ωB97X-D3(BJ) run on transition state of the gas-phase oxidative addition Rh(acac) + NH3 → RhH(acac)(NH2), triplet path; acac: acetylacetonate finished: magnitude of the imaginary frequency = 1144 cm-1, total Hirshfeld charge on the first reactant's atoms = 0.02 e, net spin population on the first reactant's atoms = 1.75